DFT results

Task: estimate the PET-OMAD-S (machine-learned potential) result for a Zn-on-Bi substitution (Zn$_{\mathrm{Bi}}$) in tetragonal Y$_{2}$BiO$_{2}$ (space group #139) (1 out of 5).
Answer: substitution energy 1.44 eV

Q: What does HSE06 give for a Sn-on-Ge substitution (Sn$_{\mathrm{Ge}}$) in tetragonal SrAuCuGe$_{2}$ (space group #119) (1 out of 10)?
A: The substitution energy is 0.02 eV.

Q: What does HSE06 give for a Pt-on-Rh substitution (Pt$_{\mathrm{Rh}}$) in cubic MgScRhZn (space group #216) (1 out of 8)?
A: The substitution energy is -0.85 eV.

Task: estimate the rev-vdW-DF2 result for a Cu-on-Pd substitution (Cu$_{\mathrm{Pd}}$) (13-fold site) in orthorhombic Pd$_{3}$B (space group #62) (1 out of 24) (remark: doubtful: it includes the strain energy of another functional's geometry).
Answer: substitution energy 0.37 eV

Q: What does GGA-PBEsol give for a Sb-on-Pb substitution (Sb$_{\mathrm{Pb}}$) (site 3 of 3) in trigonal Pb$_{3}$Hf$_{2}$SnO$_{9}$ (space group #156) (1 out of 9)?
A: The substitution energy is 2.06 eV.

Q: What does r²SCAN give for a Na-on-Nb substitution (Na$_{\mathrm{Nb}}$) in cubic NbCo$_{2}$ (space group #227) (1 out of 8) (remark: doubtful: the cells may be in different spin or electronic states, so their differences needn't come from the stated change)?
A: The substitution energy is 0.19 eV.

Task: estimate the r²SCAN result for Ga substituting for Zn in LaPdZnGe2 (space group I-4m2) (1 in 5).
Answer: substitution energy 0.21 eV

Task: estimate the r²SCAN result for a Ca-on-Au substitution (Ca$_{\mathrm{Au}}$) in cubic Nb$_{3}$Au (space group #223) (1 out of 8).
Answer: substitution energy 3.60 eV

Task: estimate the PET-OMat-S (machine-learned potential) result for a Si-on-Hg substitution (Si$_{\mathrm{Hg}}$) in β-HgS (1 out of 27).
Answer: substitution energy -0.75 eV

Q: What does GGA-PBEsol give for H substituting for O (next to 2 Mg and 4 Zn) in Mg2ZnO3 (space group I4/mmm) (1 in 15)?
A: The substitution energy is 5.71 eV.

Q: What does PET-OMat-S (machine-learned potential) give for a Rh-on-Co substitution (Rh$_{\mathrm{Co}}$) in inverse Heusler Fe$_{2}$CoGe (1 out of 8)?
A: The substitution energy is -0.10 eV.

Task: estimate the rev-vdW-DF2 result for an In-on-Mg substitution (In$_{\mathrm{Mg}}$) in hexagonal Mg$_{2}$Ni$_{3}$As (space group #194) (1 out of 12) (remark: doubtful: it includes the strain energy of another functional's geometry).
Answer: substitution energy 0.33 eV

Q: What does AM05 give for an Y-on-Cr substitution (Y$_{\mathrm{Cr}}$) in Cr$_{2}$GaC MAX phase (space group #194) (1 out of 16) (remark: doubtful: it includes the strain energy of another functional's geometry)?
A: The substitution energy is 2.37 eV.

Task: estimate the MACE-MPA-0 (machine-learned potential) result for a Sc-on-Hf substitution (Sc$_{\mathrm{Hf}}$) (next to 3 Se and 3 Te) in trigonal Hf$_{3}$TiSe$_{4}$Te$_{4}$ (space group #156) (1 out of 9) (remark: doubtful: it includes the strain energy of another functional's geometry).
Answer: substitution energy -0.37 eV

Task: estimate the r²SCAN result for an In-on-Mg substitution (In$_{\mathrm{Mg}}$) in tetragonal MgZnSn$_{2}$As$_{4}$ (space group #82) (1 out of 5) (remark: doubtful).
Answer: substitution energy 1.24 eV

Task: estimate the GGA-PBEsol result for a S-on-Cl substitution (S$_{\mathrm{Cl}}$) in orthorhombic Ba$_{3}$SiCl$_{2}$ (space group #71) (1 out of 10) (remark: doubtful: it relaxed to a cell whose proportions differ from the given one's by over 8%).
Answer: substitution energy 0.15 eV